Formula  Symmetry  Case  Method  Remark  Result
tetragonal CaCu₂Ge₂  I4/mmm  at the r2SCAN equilibrium geometry  GGA-PBEsol  -  product ρλ of resistivity and mean free path (constant mean free path, along a) 14.7 ×10⁻¹⁶ Ω m²; product ρλ of resistivity and mean free path (constant mean free path, along c) 9.30 ×10⁻¹⁶ Ω m²; product ρλ of resistivity and mean free path (constant mean free path, from the conductivity's mean over directions) 12.3 ×10⁻¹⁶ Ω m²
Cr3Si-type Mo₃Sn  -  -  r2SCAN + SOC  not checked against measurements  product ρλ of resistivity and mean free path (constant mean free path) 10.0 ×10⁻¹⁶ Ω m²
CrB-type CaSi  Cmcm  -  r²SCAN  not checked against measurements  product ρλ of resistivity and mean free path (constant mean free path, along a) 31.5 ×10⁻¹⁶ Ω m²; product ρλ of resistivity and mean free path (constant mean free path, along b) 53.3 ×10⁻¹⁶ Ω m²; product ρλ of resistivity and mean free path (constant mean free path, along c) 21.6 ×10⁻¹⁶ Ω m²; product ρλ of resistivity and mean free path (constant mean free path, averaged over directions) 31.0 ×10⁻¹⁶ Ω m²
hexagonal YPtAs  P6₃/mmc  at the r2SCAN equilibrium geometry  GGA-PBEsol  -  product ρλ of resistivity and mean free path (constant mean free path, along a) 41.4 ×10⁻¹⁶ Ω m²; product ρλ of resistivity and mean free path (constant mean free path, along c) 18.6 ×10⁻¹⁶ Ω m²; product ρλ of resistivity and mean free path (constant mean free path, from the conductivity's mean over directions) 29.4 ×10⁻¹⁶ Ω m²
orthorhombic MgNiGe  Pnma  geometry optimized at the r²SCAN level, axis convention b < a < c  HSE  -  product ρλ of resistivity and mean free path (constant mean free path, along a) 20.6 ×10⁻¹⁶ Ω m²; product ρλ of resistivity and mean free path (constant mean free path, along b) 10.4 ×10⁻¹⁶ Ω m²; product ρλ of resistivity and mean free path (constant mean free path, along c) 15.1 ×10⁻¹⁶ Ω m²; product ρλ of resistivity and mean free path (constant mean free path, from the conductivity's mean over directions) 14.2 ×10⁻¹⁶ Ω m²
Pb  Fm-3m  -  TASK  not checked against measurements; the lattice has imaginary phonons at 295 K in one or more functionals  product ρλ of resistivity and mean free path (constant mean free path) 8.29 ×10⁻¹⁶ Ω m²
cubic Li₂IrGa  F4̄3m  at the r2SCAN equilibrium geometry  LAK  -  product ρλ of resistivity and mean free path (constant mean free path) 10.2 ×10⁻¹⁶ Ω m²
orthorhombic CaPtSi  Pnma  geometry optimized at the r²SCAN level, axis convention b < a < c  r2SCAN + SOC  -  product ρλ of resistivity and mean free path (constant mean free path, along a) 23.8 ×10⁻¹⁶ Ω m²; product ρλ of resistivity and mean free path (constant mean free path, along b) 12.0 ×10⁻¹⁶ Ω m²; product ρλ of resistivity and mean free path (constant mean free path, along c) 22.1 ×10⁻¹⁶ Ω m²; product ρλ of resistivity and mean free path (constant mean free path, from the conductivity's mean over directions) 17.6 ×10⁻¹⁶ Ω m²